First-principles data

Task: estimate the DFT (PBEsol) result for orthorhombic Ba₂WO₅ (space group Pnma, orthorhombic) (uniaxially strained by +3.6% along [100], zero transverse strain).
Answer: min. optical phonon freq. at Γ (imag. as negative) -39.17 cm-1, mean high-frequency relative permittivity 4.516 and long-wavelength index of refraction (isotropic average) 2.125

Task: estimate the DFT (PBEsol) result for trigonal W₂MoGeC₄ (space group P3m1, trigonal).
Answer: K0 229 GPa

Task: estimate the DFT (PBEsol) result for MgRh5 (space group P-62m) (on the lattice of MgCu5).
Answer: electrical resistivity at 300 K 17.9 μΩ·cm

Task: estimate the r2SCAN meta-GGA result for SrMg2S3 (space group P-3m1) (on the lattice of CaMg2S3).
Answer: mean nearest-neighbor separation 2.638 Å and average nearest-neighbor distance at the 6-coordinate Sr site 2.867 Å

Q: What does DFT-LDA give for tetragonal SrAgZn (space group P4/nmm, tetragonal) (in the unit cell of SrPtZn)?
A: The DOS within ~0.2 eV of EF is 0.558 states/eV per atom.

Task: estimate the rMGGAC result for trigonal Ba₃S₂Se (space group P-3m1, trigonal).
Answer: me* 0.43 m₀

Q: What does PET-OMAD-S+D3(BJ) (machine-learned potential) give for rhombohedral ZnSiN₂ (space group R3m, rhombohedral)?
A: The elastic tensor component C44 is 73.42 GPa, the Voigt-Reuss-Hill Poisson ratio ν_VRH is 0.291, the longitudinal sound speed in the polycrystalline material is 8.013 km/s, the transverse sound velocity vt of the polycrystalline aggregate is 4.353 km/s and the elastic Debye temperature θD is 665.4 K.

Q: What does r2SCAN meta-GGA give for orthorhombic LaYO3 (space group Pnma) (at 9 GPa)?
A: The cell volume per atom is 14.4 Å3/atom.

Task: estimate the PBEsol+DMFT result for L12 FePd₃.
Answer: max. long-lived d moment (PM state) 3.014 μ_B and maximum equal-time d-shell moment 3.119 μ_B

Q: What does HSE06 hybrid DFT give for tetragonal Y₃Rh₂Ag (space group P4/mmm, tetragonal) ((001) plane strained biaxially by -0.75%)?
A: The calculated band gap is 0.00 eV.

Q: What does MACE-MPA-0 (machine-learned potential) give for tetragonal Tl₄SbAsBi₂ (space group I-4, tetragonal)?
A: The min. optical phonon freq. at Γ (imag. as negative) is 14.90 cm-1.

Q: What does r2SCAN meta-GGA give for BaSrHf2O6 (space group R3)?
A: The cell volume per atom is 15.4 Å3/atom.